| Compound | System | Method | Average Bader charge on added Cl atoms coordinated to 1 Hf [e] | Mean Cl-Hf bond distance for added Cl coordinated to 1 Hf [Å] |
|---|---|---|---|---|
| initially bare monoclinic HfO2(-111), after adsorbing 1.5 HCl per nm² | 1.31 nm² cell | r2SCAN+rVV10 | -0.73 | 2.553 |